Calculated properties

1. trigonal VWSi₂C₄ (P3m1, trigonal): DFT (PBEsol) (remark: without LO-TO splitting) top optical phonon 823 cm⁻¹
2. Sc3Ru2Ir (P4/mmm), on the lattice of Sc3Ru2Ni: r2SCAN meta-GGA (remark: doubtful) Drude plasma energy (mean over directions) 6.574 eV, Drude plasma energy (in the basal plane) 6.519 eV